substitutional Cl on the Co site at the Σ3 (112)[1-10] symmetric tilt grain boundary in CoSi2 (fluorite structure), Co substitutional site, 3.2 Å off the boundary plane, 1 solute/1.04 nm² by r2SCAN (remark: not checked against measurements) -> segregation energy from a substitutional site in bulk CoSi2 (negative if bound) 0.81 eV
gas-phase dissociative ionization e⁻ + mmp → CH3OCH2C(CH3)2⁺ + O + 2 e⁻, parent molecule: 1-methoxy-2-methyl-2-propoxyl radical by CCSD(T)//ωB97X-D3(BJ) (remark: not checked against measurements) -> thermochemical threshold energy at 0 K 10.66 eV
gas-phase reaction GaMe2(iPr) → GaMe2 + iPr by a collision-limit estimate on ωB97M-V//PBE0-D3(BJ) (remark: not checked against measurements) -> log10 of an upper bound on the high-pressure rate constant in s⁻¹ (200 °C) -11.4, log10 of an upper bound on the high-pressure rate constant in s⁻¹ (300 °C) -6.1, log10 of an upper bound on the high-pressure rate constant in s⁻¹ (400 °C) -2.4
Mo(110) (clean surface), reaction Mo(CO)6 → Mo(CO)5* + CO* at a full inhibitor layer of pyridine (bound by pyridine → C5H4N* + ½ H2; 4.6 per nm²), less one molecule per cell,, cell footprint 1.54 nm², gas pressure set to 10 Pa by transition-state theory on rev-vdW-DF2//r2SCAN+rVV10 (remark: not checked against measurements; from a constrained structure, not a true saddle; the rate leaves out the wait in a deeper state, so may be far too fast; the top may be a constrained point on the way into the layer; with estimated vibrations) -> log10 of the net rate per site in s⁻¹, ignoring competing reactions (150 °C) -0.4, log10 of the net rate per site in s⁻¹, ignoring competing reactions (250 °C) -0.7, log10 of the net rate per site in s⁻¹, ignoring competing reactions (350 °C) -0.8
gas-phase dissociative ionization e⁻ + V(OiPr)3 → V(OiPr)2⁺ + OiPr + 2 e⁻ by r2SCAN-D4//ωB97X-D3(BJ) (remark: not checked against measurements) -> thermochemical threshold energy at 0 K 10.48 eV
inward migration of nitrogen at the aluminum-terminated θ-CuAl2(001) surface, 5.5 N/nm² adlayer (4/cell), weakest-bound atom, subsurface ≤ 2.15 Å deep → 2.15–4.3 Å deep, most stable site of each range, rest on the surface by RPBE on rescaled rev-vdW-DF2 geometries (remark: not checked against measurements; a whole plane shifted sideways, so it may depend on the slab's size) -> overall barrier (without zero-point energy) 0.92 eV
cubic Cu (space group Fm-3m, cubic), Cl trapped at a vacancy, Cl adjacent to 12 Cu by r2SCAN (remark: not checked against measurements; the small cell strains the interstitial, raising its energy) -> binding energy of interstitial Cl to the vacancy (positive if they attract, without zero-point energy) 3.56 eV, binding energy of interstitial Cl to the vacancy (positive if they attract, with zero-point energy) 3.60 eV
β-Si3N4(0001) covered with NH2 (6.0 nm⁻²) and NH (6.0 nm⁻²), band of the symmetric N-H stretch of weakly hydrogen-bonded NH2 bonded to Si (3 modes per cell) at the reacting site before the step N-H* + Hf(OMe)4 → N-Hf(OMe)3* + MeOH, A_cell = 1.5 nm² by rev-vdW-DF2 -> mean length of the stretching bonds 1.021 Å
an adlayer of Al(CH3) on Al/Co-terminated CoAl(110), 0.91 nm² cell by rev-vdW-DF2 (remark: at best metastable in rev-vdW-DF2; a forced packing, past saturation) -> work function (11.0 per nm²) 3.66 eV
reaction SiHCl2* → SiCl2* + H* on Si-terminated ZrSi2(021) (axes c < a < b) by rev-vdW-DF2 (remark: this method missed its lab check; the barrier may be too low, as DFT didn't follow the whole path) -> activation barrier from the adsorbed reactant 0.43 eV
hydrogen interstitial (H_i) in the vicinity of the Si(001)–SiO2 interface (structural model 2), 0.1 Å into the Si from interface 2, bonded to 2 Si at charge +1, bonded to 1 Si at charge -1 by HSE06 (remark: one site in one model; one charge is only metastable; this method missed its lab check) -> vertical level above valence band of Si (charge -1 to 0) 0.69 eV, relaxation energy after the vertical transition (charge -1 to 0) 0.48 eV, mass-weighted displacement ΔQ between the charge states (0/-1) 3.7 amu^½ Å
gaseous SO2Br2, name: dibromodioxosulfur by B2GP-PLYP-D3(BJ)//ωB97X-D3(BJ) (remark: not checked against measurements) -> vertical ionization energy 11.23 eV, adiabatic ionization energy 10.91 eV, vertical electron affinity 1.65 eV, adiabatic electron affinity 3.18 eV, anion vertical detachment energy 4.22 eV
gas-phase dissociative ionization e⁻ + SnF4(NCMe) → SnF3(NCMe)⁺ + F + 2 e⁻, NCMe: acetonitrile by ωB97M-V//ωB97X-D3(BJ) (remark: not checked against measurements) -> thermochemical threshold energy at 0 K 12.13 eV
Pca2₁ HfO2 with 12.5% Al on cation sites and 6.25% F on anion sites, fully relaxed (zero stress), one Hf28Al4O60F4 SQS realization, single ferroelectric domain, Voigt axes 1 ∥ long lattice vector and 3 ∥ P counted from fluorite by HSE06 (remark: not checked against measurements; a more distorted form of the stress-free polar phase is lower) -> piezoelectric constant d33,f of a clamped film (along c) -6.32 pm/V
beta-Ga2O3 (space group C2/m, monoclinic), carbon-nitrogen pair (C_{O}–N_{O}), most favourable atomic arrangement for each defect charge by r2SCAN (remark: not checked against measurements) -> relaxation volume (charge -1, Fermi level at the valence band top) 6.2 Å³, relaxation volume (charge -1, Fermi level at the conduction band bottom) -1.0 Å³, slope of the formation energy with tensile biaxial strain in the (001) plane (charge -1, Fermi level at the valence band top) -258 meV/%, slope of the formation energy with tensile strain under uniaxial stress along [100] (charge -1, Fermi level at the valence band top) -84 meV/%
CsCl-type LiHg, r2SCAN lattice parameters and atomic positions by LAK + Boltzmann transport with a constant mean free path (remark: the same calculation in r2SCAN missed its lab check) -> ordinary weak-field Hall coefficient at 295 K (negative if electron-like) -0.695 ×10⁻¹⁰ m³/C
hexagonal BeO (space group P63mc, hexagonal), I2 stacking fault on (0001), ε_⊥ = +3% (tension positive), energies as enthalpies at the resulting constant normal stress by HSE06 on r2SCAN geometries -> step in an electron's potential energy across the fault (going towards the cation face) -0.196 eV
SiF* on Ir(111), lateral cell area: 1.03 nm² by rev-vdW-DF2 (remark: the surface itself rearranges) -> mean formation energy per adsorbate (11.6 per nm², against HF(g), SiH4(g) and H2(g)) -2.50 eV
a-SiO2 (4.1 OH/nm²), B atom (bonded to 3 F, and to O of the surface) of intact adsorbed BF3, coverage 0.69 × 10¹⁴ cm⁻² by HSE06 ΔSCF on r2SCAN+rVV10 geometries (remark: its lab check passed, but had no case like this; one small patch, and a learned potential made the glass; the surface is metastable, as it has a lower form; at best metastable, as a reacted form is lower) -> core-level B 1s binding energy (from the vacuum level of the adsorbate-free surface, calibrated to one measured line) 200.62 eV
amorphous ternary oxide containing indium and zinc in a mole ratio of 1 to 1, Zn atom (bonded to 4 O; 2.47 Å from the defect) at interstitial H (charge +1; as a hydroxyl; nearest metals Zn at 2.3 Å, Zn at 2.5 Å, In at 2.6 Å, Zn at 2.9 Å and In at 2.9 Å) by r2SCAN (remark: such values missed their lab check; a learned potential made the glass) -> quadrupole coupling C_Q of ⁶⁷Zn 22.9 MHz, field-gradient asymmetry η 0.64
the Σ3 (111)[1-10] symmetric tilt grain boundary in CsCl-type NiAl, pulled along its normal at 0 K with the lateral lattice held, 32-site bicrystal 4.0 Å across at its narrowest with boundaries 14 Å apart, 450 eV cutoff, strain counted from the clean bicrystal's length, tension positive by RPBE -> normal stress (at 18% strain) 20.6 GPa
transition state for the gas-phase protolysis reaction PtCl2(CO)2 + CH3OH → Pt(CH3O)Cl(CO)2 + HCl, singlet channel, step 1 out of 2 by ωB97X-D3(BJ) -> Pt-Cl distance (bond that the reaction breaks) 2.72 Å, Pt-Cl Mayer bond order (bond that the reaction breaks) 0.41, H-O distance (bond that the reaction breaks) 1.00 Å, H-O Mayer bond order (bond that the reaction breaks) 0.84, Pt-O distance (bond that the reaction forms) 2.29 Å, Pt-O Mayer bond order (bond that the reaction forms) 0.28
reaction of the HF2⁻ anion with Si(GeH3)F2–GeH3 (model compound for SiGe) that cleaves the Si–Ge linkage in water, 3 additional explicit water molecules, 1 M etchant, associative mechanism by r2SCAN-D4/SMD//B3LYP-D4 (remark: this method missed its lab check) -> Gibbs energy of the fourth transition state relative to the separated reactants (H transfer, 25 °C) -6.2 kJ/mol, Gibbs energy of the product complex relative to the separated reactants (25 °C) -116.4 kJ/mol
Si2N2O (space group Cmc21), vacancy of Si, net spin 0 μB at charge -2 and 1 μB at charge -3, in a metastable form at charge -3 by HSE06 -> mass-weighted displacement ΔQ between the charge states (-2/-3) 4.15 amu^½ Å, largest displacement of an atom between the charge states (-2/-3) 0.80 Å
amorphous InGaZnO4 generated with a cooling rate of 3 K/ps, O atom (bonded to 1 Ga and 3 Zn; 3.07 Å from the defect) at interstitial H (charge -1; as a hydroxyl; nearest metals Ga at 2.6 Å, Ga at 2.6 Å, Zn at 3.1 Å, Zn at 3.1 Å and Zn at 3.2 Å) by r2SCAN (remark: such values missed their lab check; a learned potential made the glass; metals trap two of the electrons, and in HSE06 such forms are almost never as stable as charge +1; includes a lasting rearrangement of the glass) -> quadrupole coupling C_Q of ¹⁷O -2.29 MHz, field-gradient asymmetry η 0.47
HfZrO4 (space group Pc), Si on Hf's site next to interstitial O, an ordered alloy, in its lowest form at each charge by HSE06 (remark: not checked against measurements) -> relaxation volume (charge 0) 4.2 Å³, slope of the formation energy with tensile biaxial strain in the (001) plane (charge 0) -199 meV/%, slope of the formation energy with tensile strain under uniaxial stress along [100] (charge 0) -50 meV/%
reaction SnCl(OH)3(g) + e⁻ → Sn(OH)3⁺(g) + Cl(g) + 2e⁻ by PBE0-D3(BJ)//ωB97X-D3(BJ) (remark: not checked against measurements) -> thermochemical threshold energy at 0 K 11.74 eV
regular As-As bond with added H near the interface of Al2O3 on As-terminated In0.5Ga0.5As(001), 1.2 Å deep in In0.5Ga0.5As, interface 1, top As-terminated In0.5Ga0.5As(001)/Al2O3 interface by HSE06 (remark: one site in one model; includes a wider rearrangement of the stack; not checked against measurements) -> binding energy (positive if bound) relative to interstitial H 9.1 Å into the In0.5Ga0.5As (Fermi level at the VBM of In0.5Ga0.5As) 1.23 eV, binding energy (positive if bound) relative to interstitial H 9.1 Å into the In0.5Ga0.5As (Fermi level at mid-gap of In0.5Ga0.5As) 1.23 eV, binding energy (positive if bound) relative to interstitial H 9.1 Å into the In0.5Ga0.5As (Fermi level at the CBM of In0.5Ga0.5As) 1.23 eV
In2O3 in the amorphous state, O atom (bonded to 4 In; 3.22 Å from the defect) at an O vacancy (charge 0; the missing O was bonded to 3 In; nearest metals In at 1.5 Å, In at 1.8 Å, In at 3.0 Å, In at 3.6 Å and In at 3.7 Å) by LAK on r2SCAN geometries (remark: such values missed their lab check; a learned potential made the glass) -> quadrupole coupling C_Q of ¹⁷O -1.79 MHz
interstitial O in amorphous In-Ga oxide (In:Ga = 3:1), at a site where it rests at charge 0 as a peroxide ion, with O bonded to Ga at 2.04 Å, In at 2.14 Å, and O bonded to In at 2.16 Å, In at 2.32 Å, In at 2.40 Å by HSE06 (remark: a learned potential made the glass; not checked against measurements, and a related check on crystals missed; a single hole may be bound too weakly; one site in one model) -> effective correlation energy U -1.06 eV
the reaction SiH3I* → SiH3* + I* on Si-terminated TaSi2(10-12) by harmonic transition-state theory on RPBE//rev-vdW-DF2 (remark: it probably has a faster way to split; the saddle is mainly another motion than the bond's breaking; the reactant is unbound in this method, so this means little) -> log10 of the forward rate constant in s⁻¹ (200 °C) 9.8, log10 of the forward rate constant in s⁻¹ (300 °C) 10.1, log10 of the forward rate constant in s⁻¹ (400 °C) 10.4
gaseous ZnFBr, name: bromofluorozinc by PBE0-D3(BJ)//ωB97X-D3(BJ) -> vertical ionization energy 11.22 eV